Task: estimate the BEEF-vdW result for the (100) surface of Ge3C (space group Imm2) (9.3 Å film).
Answer: D(E) averaged from about 0.2 eV below to about 0.2 eV above E_F 0.362 states/eV per atom

Task: estimate the PBEsol result for the (110) surface of Y5RuCu4 (space group P4/mmm) (7.2 Å film).
Answer: D(E) averaged from about 0.2 eV below to about 0.2 eV above E_F 0.842 states/eV per atom

Q: What does HISS give for tetragonal Zn₈Ta (space group #139)?
A: The D(E) averaged from about 0.2 eV below to about 0.2 eV above E_F is 0.329 states/eV per atom.

Task: estimate the WC result for a tetragonal Ti₈Si(100) slab (space group #139) (slab thickness = 12.9 Å).
Answer: D(E) averaged from about 0.2 eV below to about 0.2 eV above E_F 1.263 states/eV per atom

Q: What does r2SCAN give for an orthorhombic In₂Pd₃As(100) slab (space group #36) (slab thickness = 11.6 Å) (remark: doubtful: the cells may differ in a second way, such as a distortion that only some of them made, so their differences needn't come from the stated change)?
A: The D(E) averaged from about 0.2 eV below to about 0.2 eV above E_F is 0.511 states/eV per atom.

Q: What does MS-PBEl give for the (10-10) surface of Sc2As (space group P-62m) (6.3 Å film)?
A: The D(E) averaged from about 0.2 eV below to about 0.2 eV above E_F is 1.054 states/eV per atom.

Q: What does r2SCAN give for a tetragonal PdNb₂(100) slab (space group #140) (slab thickness = 12.6 Å)?
A: The D(E) averaged from about 0.2 eV below to about 0.2 eV above E_F is 1.033 states/eV per atom.

Task: estimate the PBEsol result for a tetragonal Ru₂SrSiP(100) slab (space group #107) (slab thickness = 8.2 Å).
Answer: D(E) averaged from about 0.2 eV below to about 0.2 eV above E_F 0.637 states/eV per atom

Q: What does AM05 give for rhombohedral Al₂Cu₃ (space group #166)?
A: The D(E) averaged from about 0.2 eV below to about 0.2 eV above E_F is 0.272 states/eV per atom.

Task: estimate the r2SCAN-L result for cubic InPdPtCa (space group #216).
Answer: D(E) averaged from about 0.2 eV below to about 0.2 eV above E_F 0.467 states/eV per atom and mean magnitude of the group velocity on the Fermi surface 7.327 10⁵ m/s

Task: estimate the rVV10 result for orthorhombic OsOF₃ (space group #63) (remark: doubtful).
Answer: D(E) averaged from about 0.2 eV below to about 0.2 eV above E_F 0.154 states/eV per atom

Task: estimate the PBEsol result for an orthorhombic Zr₂BN(001) slab (space group #63) (slab thickness = 4.8 Å).
Answer: D(E) averaged from about 0.2 eV below to about 0.2 eV above E_F 0.618 states/eV per atom